Computed values

Compound	Space group	Case	Theory	Remark	Result	measured
hexagonal GaAs (gallium arsenide)	#194	(112̄0) surface plane, 7.5 Å thick layer	rSCAN	doubtful: it includes the strain energy of another functional's geometry	surface energy 0.27 J/m²	GaAs (F-43m): surface energy = 0.87 J/m² ((110) face, fracture energy, fracture experiments)
LuScNi2Sb2	R3m	(11-20) surface, 6.5 Å film	PBEsol	-	mean distance to the nearest neighbour 2.559 Å; distance between the film's outermost nuclei 4.604 Å; shortest distance between two atoms 2.461 Å	-
monoclinic MnPt₂Ni₉	#10	Ag_Pt defect, 1/4 substitution	PBEsol	-	lattice constant a 5.064 Å; lattice constant b 3.570 Å; lattice constant c 8.008 Å; mean distance from the doped site to its 12 nearest neighbours 2.568 Å; change in volume per atom 0.452 %	-
anatase-type zirconia	#141	Nb_Zr defect, 1/10 substitution	vdW-DF-C09	doubtful: the moment doesn't fit the electron count, so bands are partly filled on this k-mesh	net spin moment of the cell 0.873 μB; largest spin moment on one atom 0.514 μB	-
trigonal PbSi₃C₄	#156	-	PBEsol	doubtful	static dielectric constant 12.8	-
Ga2AlP2As	P3m1	Sn substituting for P (next to 1 Al and 3 Ga), 12.5% Sn	r2SCAN	-	computed widest gap near the Fermi level 0.839 eV; computed gap between filled and empty levels 0.000 eV	-
MgAl2O4	Imma	Zn substituting for Al (6-fold site), 1 in 8	PBEsol	-	computed widest gap near the Fermi level 3.850 eV; computed gap between filled and empty levels 0.000 eV	-
monoclinic PtPdGe₂	#11	(010) surface plane, 5.5 Å thick layer	PBE	-	computed band gap 0.00 eV	-